Computed values

Task: estimate the r²SCAN+rVV10 result for SnZrSe4 [#36].
Answer: energy of exfoliation 19.7 meV/Å^2, per-atom exfoliation energy 68 meV/atom and monolayer IP 5.24 eV

Q: What does PBE0 give for the Zr_Si–Na_i complex in low quartz (SiO2) (remark: the host may rearrange around Zr_Si–Na_i(-1))?
A: The (+/-) thermodynamic transition level above the valence band edge is 6.70 eV.

Q: What does r²SCAN with HSE06 band edges give for the point defect V_O in SrBaO2 [#166] (in the growth limit that most favours this defect) (remark: further charges may be stable)?
A: The defect formation energy ΔH_D,q (q = +2, E_F = E_V) is -5.33 eV and the defect formation energy ΔH_D,q (q = +1, E_F = E_V) is -2.73 eV.

Q: What does HSE06 give for a CaSb2F8(20-1) slab [#12] (terminated by F over F, from the bulk band edges)?
A: The ionization potential is 6.99 eV.